First-principles data

Formula	Case	Functional	Remark	net Mo atom uptake per ALD cycle at 400 °C [atoms/nm²]
Mo growth on Mo(110) by thermal ALD, half-cycle A: MoO2Br2, half-cycle B: CH3CH2OH	doses: 10 Pa for 2 s then 100 Pa for 10 s, with 5 s purges	a mean-field microkinetic model on optB88-vdW//rev-vdW-DF2 (worse than guessing on published processes)	this model missed its lab check; saturation is unsure, as dense layers rebuild the surface; no growth of Mo, with solid MoO2 favoured; that may be false, as this functional puts deposition too far uphill	0.00